Simulation summary

* FeCo8 (I4/mmm), dilute Mn solute: r2SCAN heat of solution of Mn -0.43 eV, heat of solution of Mn at saturation 0.16 eV, change of volume by one atom of Mn 2.1 Å³
* rhombohedral MgHf3N4 (R-3m): r2SCAN net magnetic moment 0.0 μB/atom
* rhombohedral Y2SnI2 (R-3m): r²SCAN+rVV10 net magnetic moment 0.0 μB/atom
* HgZn4Se4S (Imm2): DD-RSH-CAM with spin-orbit coupling calculated band gap 2.3 eV
* K3ReN3 (P21/c): HSE06 calculated band gap 2.7 eV
* ZrCd (P4/mmm): r2SCAN formation energy -0.1 eV/atom
* rhombohedral Sr3GdAl8 (R3m): r²SCAN+rVV10 bulk modulus 60 GPa
* monoclinic K2Ni2C12O12·2H2O (P21/c): r2SCAN density 2.64 g/cm³, energy above competing phases 124 meV/atom, cohesive energy 5.47 eV/atom
* orthorhombic Zr3SiN (Cmcm), (010) face: the study of adsorption in HSE06 (starting from r²SCAN's structures) adsorption energy of OH by HSE06 -2.471 eV
* triclinic Ni9O10 (P-1): r²SCAN+U+rVV10 formation energy -1.1 eV/atom
* monoclinic TiTaMo (C2/m), (010) face: r2SCAN work function 4.6 eV
* tetragonal Na2Au (I4/mcm): r2SCAN net magnetic moment 0.0 μB/atom
* trigonal TmMn2O6 (P-31m): r²SCAN+U (remark: 4f moments left out) net magnetic moment 0.6 μB/atom
* hexagonal NaZnSb (P63/mmc), (0001) face: r²SCAN+rVV10 semilocal ionisation energy 2.79 eV, semilocal electron affinity 1.73 eV
* cubic Nb6FeRh (Pm-3): r²SCAN+rVV10 largest atomic moment 2.62 μB, magnetisation 0.00 T, size of the spin polarisation at Fermi level 0.00 %, lead of parallel spins over the best other order -179 meV per magnetic atom
* rhombohedral Sr3PbNiO6 (R-3c): r2SCAN volume 15 Å³/atom